SrMn3O(PO4)3 [P21/m]; r2SCAN+U; elastic constant C11 79.3 GPa; elastic constant C12 64.4 GPa; elastic constant C13 46.5 GPa; elastic constant C22 266 GPa; elastic constant C23 64.9 GPa; elastic constant C33 199 GPa